Crystal; Symmetry; Case; Theory; Remark; K_0 [GPa]; measured
In2AlP3; P3m1; on the lattice of In2AlAs3; PET-OMAD-S+D3(BJ) (machine-learned potential); -; 46; -
monoclinic AlIn2NSb2; Cm; -; SevenNet-0 (machine-learned potential); doubtful: it relaxed to a cell whose proportions differ from the given one's by over 8%; 46; -
tetragonal As2BIn; P-4m2; -; DFT (PBEsol); -; 83; -
ZnSnN2; R3m; -; DFT (PBEsol); -; 141; -
Mn2PCl; P-6m2; -; MACE-MPA-0 (machine-learned potential); -; 47; -
2H-tungsten disulfide; P6_3/mmc; -; DFT-LDA; -; 68; bulk modulus 61 GPa
trigonal Al2As2BiGa; P3m1; -; PET-OMAD-S (machine-learned potential); -; 54; -
β-Ge3N4; P63/m; -; PET-MAD-S 1.6 (machine-learned potential); -; 191; bulk modulus 218 GPa (β)
orthorhombic CoNiPt2; Cmmm; -; PET-OMat-S (machine-learned potential); -; 182; -
trigonal HfN3NbZr; P3m1; -; PET-OMat-S (machine-learned potential); -; 255; -
trigonal Ge2Ni5Pd3Si2; P3m1; -; PET-OMat-S (machine-learned potential); -; 128; -
L12 Fe3Pd; Pm-3m; -; DFT (PBEsol); doubtful; 196; -
tetragonal Hg4SeTe3; P-4m2; -; MACE-MPA-0 (machine-learned potential); -; 37; -
cubic Ag2NbO6Ta; Fm-3m; -; SevenNet-l3i5 (machine-learned potential); -; 201; -
rhombohedral GeLi2MoO6; R-3; -; PET-OMat-S (machine-learned potential); -; 149; -
tetragonal AsIK4; I4/mmm; -; PET-OMAD-S (machine-learned potential); -; 12; -
rhombohedral S8Sn3Zr; R-3m; -; DFT (PBEsol); -; 39; -
tetragonal CdSe2Te2Zn3; P-4m2; -; MACE-MPA-0 (machine-learned potential); -; 46; -
HfNbCrN3; P3m1; -; SevenNet-l3i5 (machine-learned potential); -; 197; -
cubic AgCdErY; F-43m; -; PET-OMat-S (machine-learned potential); -; 60; -
tetragonal NiRu; P4/mmm; cell parameters taken from NiFe; DFT (PBEsol); -; 452; -
hexagonal AlBNSb; P-6m2; -; PBE+D3(BJ); -; 73; -
CoNi2Cu; I-4m2; -; EAM (force field); -; 168; -
rhombohedral La2O6RuTi; R-3; -; PET-OMat-S (machine-learned potential); -; 179; -
monoclinic AlCoCu2; P2/m; -; DFT (PBE); -; 146; -
Pt2Ni2SiGe3; Pm; -; MACE-MPA-0 (machine-learned potential); -; 134; -
rhombohedral Hf2N4Zr; R3m; -; PET-OMAD-S (machine-learned potential); -; 213; -
hexagonal In2SSe; P-6m2; -; PBE+D3(BJ); -; 29; -
CaMg4Sc; P-6m2; -; MACE-MPA-0 (machine-learned potential); -; 36; -
BN; P-6m2; -; DFT-LDA; -; 154; BN (zincblende, F-43m): bulk modulus 358 GPa
rhombohedral Si3Sn; R-3m; -; MACE-MPA-0 (machine-learned potential); -; 71; -
L12 FeNi3; Pm-3m; -; DFT (PBEsol); -; 224; -